- Ta at the Σ5 (210)[001] symmetric tilt grain boundary in bcc Mo, substituting on the most compressed Mo site, one solute atom per 0.89 nm²: r²SCAN (remark: this method missed its lab check) segregation energy from substitutional solution in bulk molybdenum (negative when the solute is bound) 0.22 eV